Computed values

Within r²SCAN, an O atom (bonded to 1 In and 2 Zn; 2.68 Å from the defect) at an O vacancy holding two H (charge 0; as two H on metals; the missing O was bonded to 1 In, 1 Ga and 1 Zn; nearest metals Ga at 1.7 Å, Zn at 1.8 Å, In at 2.7 Å, Zn at 2.8 Å and In at 3.5 Å) in amorphous InGaZnO4 of low density (5.24 g/cm³) (remark: not checked against measurements; a learned potential made the glass; with the core hole its sign may differ) is found to have a ΔE<sub>B</sub>(O 1s, initial state) with respect to the pristine-film O average of -0.60 eV and an O 1s BE shift (initial state only, same atom, defective minus pristine) of -0.15 eV.